Simulation summary

Calculations on Tl2SeBr6 in I4/m with PBEsol yield a calculated band gap of 1.6 eV. With WC, we obtain for the (110) surface of MnRhTe in F-43m (d_slab = 6.4 Å) a density of states within about 0.2 eV of the Fermi level of 0.449 states/eV per atom, a spin polarisation near the Fermi level of 88.93 % and a largest spin moment on one atom of 4.004 μB. Calculations on SiSbSe3 in R-3 with PET-OMat-S+D3(BJ) (machine-learned potential) yield a formation energy of -0.3 eV per atom. With r2SCAN+rVV10, we obtain for a Mn-on-Zn substitution in Ba2ZnO3 in C2/c (1 out of 4) a net spin moment of the cell of 5 μB. With r2SCAN, we obtain for TaAg5Pt3 in Imm2 a volume of 17 Å³ per atom. With LDA, we obtain for a P-on-Se substitution in CdZn5SeTe5 in P3m1 (1 out of 4) a calculated widest gap near the Fermi level of 0.935 eV and a calculated gap between filled and empty levels of 0.000 eV. With AM05, we obtain for a neutral Ni antisite on the Al site (9-fold site) in La3NiAl5 in P31m (relative to the pure elements, supercell of 27 atoms) (remark: doubtful: it includes the strain energy of another functional's geometry) a formation energy of 0.1 eV. Calculations on the (100) surface of Zr2Co2Sn in Cmmm (d_slab = 7.7 Å) with WC (remark: doubtful: it includes the strain energy of another functional's geometry) yield a surface energy of 1.9 J/m². With PET-OMat-S (machine-learned potential), we obtain for the (100) surface of VMoN in P4/nmm (7.2 Å film) a surface energy of 2.3 J/m². Calculations on VNiGa in I4mm with TM yield a density of states within about 0.2 eV of the Fermi level of 0.699 states/eV per atom and a mean Fermi velocity of 2.745 10⁵ m/s. With HSE06, we obtain for the (100) surface of Ba2InO3Cl in P4/nmm (d_slab = 10.5 Å) a surface energy of 0.7 J/m². With SOGGA, we obtain for a neutral U vacancy in URh2Si2 in Fmmm (relative to the pure elements, supercell of 30 atoms) (remark: doubtful: it includes the strain energy of another functional's geometry) a formation energy of 3.4 eV. With r2SCAN+D4, we obtain for In2Al5GaTe2Se2S4 in Cm (remark: doubtful: it includes the strain energy of another functional's geometry) a formation energy of -0.7 eV per atom. With PBE0, we obtain for a N-on-O substitution in SrHOBr in P63mc (1 out of 8) (remark: doubtful: differences from other cells or methods may come from unequal k-meshes, smearings or other settings) a largest spin moment on one atom of 0.255 μB. With HISS, we obtain for HfCo5 in F-43m a density of states within about 0.4 eV of the Fermi level of 0.443 states/eV per atom. With PET-OMAD-S+D3(BJ) (machine-learned potential), we obtain for Sb4Sc3BiSe6Te6 in Pm a bulk modulus of 49 GPa.